Simulation summary

monoclinic (P21/c) Hf0.5Zr0.5O2 with Gd on 6.25% of the cation sites and compensating vacancies on 1.56% of the O sites (clamped to the polar phase's (111) plane at +2% biaxial strain, in its own lowest orientation, one quasi-random Hf15Zr15Gd2O63 cell) was studied in DFT (r2SCAN) (remark: not checked against measurements), where its energy difference from the polar Pca2_1 film, E − E_film(Pca2_1) equals -1.9 meV per formula unit.
Within detailed balance with unit sticking on rev-vdW-DF2, the CHCNH2 adsorbate on the Ni/Si-terminated NiSi(111) facet (remark: this method missed its lab check on binding energies) is found to have a log10(k_d/s⁻¹) for desorption at 200 °C of -14.8, a log10(k_d/s⁻¹) for desorption at 300 °C of -9.0 and a log10(k_d/s⁻¹) for desorption at 400 °C of -5.0.
Within HSE06 on r2SCAN+rVV10 geometries, orthorhombic antipolar Hf0.5Zr0.5O2 (space group No. 61, Pbca) containing scandium on 18.8% of its cation sites and charge-balancing oxygen vacancies on 4.69% of its O sites (zero external stress, random alloy modelled by one Hf13Zr13Sc6O61 SQS) (remark: not checked against measurements; the polar phase is strongly distorted; a more distorted form of the stress-free polar phase is lower) is found to have a shift of the highest occupied level from its position in the polar Pca2_1 phase, using anion alignment of -0.03 eV and a ΔE_CBM vs polar Pca21 phase (anion alignment) of 0.10 eV.
gaseous In(MeCp)Me (name: methyl(methylcyclopentadienyl)indium) was studied in r2SCAN-D4//ωB97X-D3(BJ) (remark: not checked against measurements), where its ionisation energy (vertical) equals 6.46 eV, its adiabatic ionization energy (AIE) equals 5.88 eV, its vertical electron affinity (VEA) equals 0.87 eV, its adiabatic EA with rearrangement of the anion equals 1.63 eV and its vertical detachment energy of the isomerized anion equals 2.25 eV.